First-principles data

Compound; Space group; Case; Method; Result
HfBeC; P6_3/mmc; -; r2SCAN; energy of formation -0.60 eV/atom
ScHfN2; P4/nmm; spin-orbit: if heavy; Eliashberg theory (on r²SCAN's linear response, with PBEsol's spin-orbit correction); "coherence length without defects in r2SCAN, with any correction for spin-orbit coupling 513 nm; spread of the superconducting gap over the Fermi surface in r2SCAN, with any correction for spin-orbit coupling 119 %; product of λ and the phonons' mean square energy in r2SCAN, with any correction for spin-orbit coupling 954 meV²"
AlGe8Sb(010) surface; Pmn2_1; -; r²SCAN+rVV10; ionization energy 4.45 eV
KMgSb; P4/nmm; -; strained cells' levels (r²SCAN, without spin-orbit coupling); holes' deformation potential 2.6 eV